In- and Ta-codoped o-Hf0.5Zr0.5O2 (Pca2₁), In at 3.12% and Ta at 3.12% of the cation sublattice, no applied stress, one SQS realization with cell contents Hf15Zr15InTaO64 / GGA-PBEsol / one third of the trace of the static dielectric tensor at fixed strain: 24.4 / low-frequency dielectric constant along [100], the long axis, at constant strain: 21.5 / static dielectric constant along b at fixed strain: 26.9 / low-frequency dielectric constant along [001], the polar axis, at constant strain: 24.8
diamond cubic Si [Fd-3m], C on Si's site next to interstitial F, charge -1, atom: Si with 1 F at 1.89 Å, 1 C at 2.07 Å and 3 Si at 2.42 to 2.46 Å, 1.9 Å from the defect / r²SCAN ΔSCF (remark: such values missed their lab check; one k-point can split like atoms by about 0.3 eV; the frozen core may make Si's shifts 10 to 20% too large) / Si 2p core-level shift relative to the perfect crystal: 0.62 eV / initial-state contribution to the Si 2p core-level shift relative to the perfect crystal: 0.59 eV / final-state contribution to the Si 2p core-level shift relative to the perfect crystal: 0.03 eV
diffusion of the Sc vacancy in bulk Al3Sc / r²SCAN+rVV10 (remark: the same calculation in r2SCAN missed its lab check) / E_mig: 3.89 eV
Al0.75Sc0.25N (wurtzite), Y content 8.33% of cation sites, (0001) film, 0% biaxial strain, one Al32Sc12Y4N48 SQS, single-domain / r2SCAN meta-GGA (remark: not checked against measurements) / elastic stiffness coefficient c11 (Voigt notation): 292 GPa / elastic stiffness coefficient c12 (Voigt notation): 146 GPa / elastic stiffness coefficient c13 (Voigt notation): 126 GPa / elastic stiffness coefficient c33 (Voigt notation): 225 GPa / elastic stiffness coefficient c44 (Voigt notation): 96 GPa
InF3 surface with (01-12) orientation, top In atom (originally bonded to 6 F) carrying 2 C2H5 (the surface has 2 F fewer), A = 1.17 nm² per surface cell / r²SCAN+rVV10 (remark: a state may be metastable) / Bader partial charge on the indium atom: 1.47 e / summed ligand Bader charge: -0.55 e / displacement of the In atom toward the vacuum: 1.57 Å / shortest bond distance from the In atom to the surface: 2.33 Å / number of surface bonds retained by the In atom: 3
hexagonal yttrium disilicide, r2SCAN lattice parameters and atomic positions / PBEsol + Boltzmann transport with a constant mean free path (remark: the same calculation in r2SCAN missed its lab check; the lattice has imaginary phonons at 295 K in one or more functionals; the mean Hall coefficient's sign depends on the scattering that is assumed) / ordinary R_H at 295 K (H ∥ a, low-field limit, negative if electron-like): -0.313 ×10⁻¹⁰ m³/C / R_H (ordinary, B → 0, B ∥ c, T = 295 K, negative if electron-like): 0.692 ×10⁻¹⁰ m³/C / 295 K ordinary Hall coeff. (low field, avg. over directions, − for electrons, + for holes): 0.022 ×10⁻¹⁰ m³/C
amorphous Si2N2O with 1.7 NH2, 3.4 OH and 3.4 NH per nm², reaction O-H* + HfCl4 → O-HfCl3* + HCl, 1.18 nm² cell, gas at 10 Pa / transition-state theory on rev-vdW-DF2//r²SCAN+rVV10 (remark: this method missed its lab check on sticking probabilities; includes a surface proton's move; its edge-sharing tetrahedra may be unusually reactive; one patch of a glass that a learned potential made; the saddle may be that of another motion; the slab has a lower form) / E_a(from adsorbed state, 250 °C) in the Arrhenius rate law: 0.89 eV / log10 of the rate constant from the adsorbed state in s⁻¹ at 250 °C: 4.0
near-interface V_O, amorphous HfO2 on 1L WSe2, a-HfO2 side of interface 1, d = 2.0 Å / HSE06+D3(BJ) (remark: one site in one model; a metastable level; this method missed its lab check) / E_t − E_V (+1/0, ML WSe2): 1.61 eV
In adatom on bare ZrN(100), no reaction with the surface / RPBE (remark: the same calculation in r2SCAN+rVV10 missed its lab check) / adsorption energy relative to the isolated gas-phase atom (positive = exothermic): 1.61 eV
HfO2 [Pca21], Ti on Hf's site, net spin 1 μB at charge +1 and 0 μB at charge 0 / DD-r²SCAN + one-dimensional multiphonon theory with HSE06 coupling (remark: the same atoms are lower as another defect; from an extrapolated curve; near or past the s-wave limit, so it only shows fast capture; such values missed their lab check badly, and real capture can be far faster) / direct multiphonon hole capture cross-section at 300 K, charge state 0: 2.5e-14 cm²
zinc–rhodium neutral-atom pair in isolation, lowest state identified, spin-unrestricted SCF / scalar-relativistic r²SCAN / ⟨S²⟩ at 2.2 Å: 1.00
a-InGaZnO4 (cooling rate 270 K/ps), O atom (bonded to 1 In, 2 Ga and 1 Zn; 3.75 Å from the defect) at an O vacancy holding two H (charge 0; as two H on metals; the missing O was bonded to 2 In and 2 Ga; nearest metals Ga at 1.8 Å, In at 2.1 Å, Ga at 2.4 Å, In at 2.5 Å and In at 3.6 Å) / r2SCAN meta-GGA (remark: not checked against measurements; a learned potential made the glass; with the core hole its sign may differ) / initial-state O 1s core-level shift (CLS) from the mean O binding energy in the defect-free film: 0.38 eV / ΔE_B(O 1s, initial state) with respect to the same site in the defect-free cell: -0.32 eV
single H substituting for one O in amorphous In–Zn oxide of composition In:Zn = 1:3, Zn–H–In bridge in charge state +1, Zn–H 1.77 Å, H–In 1.87 Å, min. H···O separation 2.55 Å / r2SCAN meta-GGA (remark: a learned potential made the glass; this method's wavenumbers just missed their lab check) / highest harmonic vibrational frequency of H: 1426 1/cm / net Bader charge of H: -0.46 e
amorphous Ga2O3, O atom (neighbours Ga at 1.92 Å (which has 4 O), Ga at 1.99 Å (5 O), Ga at 2.02 Å (5 O); 2.51 Å from the defect) at interstitial H (charge -1; as H on metal; nearest metals Ga at 1.7 Å, Ga at 1.8 Å, Ga at 2.6 Å, Ga at 3.2 Å and Ga at 3.4 Å) / r2SCAN meta-GGA (remark: such values missed their lab check; a learned potential made the glass; usually not the lowest form at this charge) / C_Q(¹⁷O): -3.32 MHz / electric-field-gradient (EFG) asymmetry η: 0.78
[Ta(HPO4)(OH)4(H2O)]- in aqueous media, octahedral, singlet, ligand bound by 1 phosphoryl O, protonated at phosphoryl O; ligand, in any protonation state: phosphate / B3LYP-D4/C-PCM with no outer waters / maximum harmonic vibrational wavenumber: 3844 1/cm
nickel (110) surface, bare before adsorption, with 5.9 × 10¹⁴ H atoms/cm² adsorbed, reaction 1/2 H2(g) → H(surface), A = 0.68 nm² per surface cell / rev-vdW-DF2//r²SCAN+rVV10 (remark: r2SCAN+rVV10 missed its lab check; its electronic state is in doubt) / mean reaction energy between zero coverage and this coverage: -0.44 eV / avg. reaction energy, initial coverage 2.9 nm⁻², final coverage as stated: -0.47 eV
hydroxylated m-ZrO2(-111) at a bridging OH coverage of 4.5 nm⁻², surface Zr atom (bonded to 6 O, and to S of the adsorbate; 1.7 Å below the adsorbate-free surface's top heavy atom) beside reacted EtSH (split into C2H5S (on Zr) and H (on O)), surface coverage 0.75 nm⁻² / HSE06 ΔSCF on r²SCAN+rVV10 geometries (remark: its lab check passed, but had no case like this; its calibration, in a metal, may not carry over; other products may be lower; less sure for a transition metal in a compound) / Zr 3d5/2 binding energy (referenced to the vacuum level of the adsorbate-free surface, calibrated to one measured line): 185.90 eV
NiSi (nickel monosilicide) [Pnma], substitutional Al on the Si site / r²SCAN + defect scattering theory (remark: not checked against measurements) / direction-averaged residual resistivity per atomic percent in the dilute limit: 1.74 μΩ cm per at.% / dilute-limit defect resistivity per at.% for current along a: 1.32 μΩ cm per at.% / Δρ_0,b/c in the dilute limit: 2.07 μΩ cm per at.% / Δρ_0,c per at.% in the dilute limit: 1.83 μΩ cm per at.%
joint attack of aqueous HF and H3O⁺ on cluster-modeled low-k organosilicate (Si(CH3)(OH)2-OSi(OH)3) with Si-O bond rupture, 3 extra explicit H2O, [preassociated etchant] = 1 M, associative mechanism / r²SCAN-D4/SMD//B3LYP-D4 (remark: this method missed its lab check) / effective activation Gibbs energy at 25 °C (maximum rise above the lowest preceding minimum, reactants included): 52.4 kJ mol⁻¹ / log10 of the pseudo-first-order Eyring rate constant per bond in s⁻¹ at 25 °C and 1 mol/L preassociated etchant: 3.6
gas-phase reaction MoCp2H2 → MoCp2H + H / a collision-limit estimate on r²SCAN-D4//PBE0-D3(BJ) (remark: not checked against measurements) / log10 of the upper-bound first-order rate constant (s⁻¹) in the high-pressure limit at 200 °C: -13.4 / log10 of the upper-bound first-order rate constant (s⁻¹) in the high-pressure limit at 300 °C: -8.1 / log10 of the upper-bound first-order rate constant (s⁻¹) in the high-pressure limit at 400 °C: -4.4
amorphous 3:1:2 indium-gallium-zinc oxide, Zn atom (bonded to 4 O; to 5 O without the defect; 3.53 Å from the defect) at an O vacancy (charge +2; the missing O was bonded to 2 In and 1 Ga; nearest metals In at 2.2 Å, In at 2.5 Å, Ga at 3.0 Å, Ga at 3.1 Å and In at 3.3 Å) / r2SCAN meta-GGA (remark: not checked against measurements; a learned potential made the glass; includes a lasting rearrangement of the glass; without the cell's charged background, about 0.2 eV higher per unit of positive charge; with the core hole its sign may differ) / initial-state Zn 1s core-level shift (CLS) from the mean Zn binding energy in the defect-free film: 0.43 eV / ΔE_B(Zn 1s, initial state) with respect to the same site in the defect-free cell: 0.24 eV
elementary step CH3CH* + * → CH2CH* + H* on Rh(211) / r²SCAN+rVV10//rev-vdW-DF2 (remark: the same calculation in rev-vdW-DF2 missed its lab check; the slab's lower magnetic state isn't used) / barrier height from the adsorbed reactant to the transition state: 0.29 eV
substitutional Ni at a site 2.1 Å below the Ru(0001) surface / RPBE on rescaled rev-vdW-DF2 geometries (remark: the same calculation in rev-vdW-DF2 missed its lab check on pure metals) / substitution energy relative to bulk Ru and ferromagnetic bulk Ni: 0.44 eV / segregation energy relative to the equivalent site 4.2 Å below the surface (negative if this site is favored): 0.15 eV
product complex of the gas-phase reaction WF6 + Si(OH)2(OSiH3)2 → W(OSi(OH)(OSiH3)2)F5 + HF, singlet; second reactant: a molecular model of a geminal silanol; surface modeled: silica / ωB97X-D3(BJ) / ΔS with respect to the free reactants at 298 K and 1 bar: -154.2 J/(mol K) / sum of Hirshfeld charges on the atoms of the first reactant: -0.08 e